First-principles data

BaNa2GeSSe3 [Cm, monoclinic], ε_biax = -1% in the (001) plane by LMBJ → harmonic mean of the directional hole effective masses 1.285 mₑ